Simulation summary

formula; symmetry; theory; result
intermetallic MgAg₃Ga; P2₁/c; r2SCAN; ρλ product along the least favorable axis 16.8 ×10⁻¹⁶ Ω m²
SrHf(PO4)2; C2/c; r2SCAN; "absolute value of eQV_zz/h at the hafnium nucleus 1631 MHz; highest Hf NQR frequency 344 MHz; electric field gradient Vzz at P -3.03 ×10²¹ V/m²; quadrupole asymmetry parameter for phosphorus 0.17"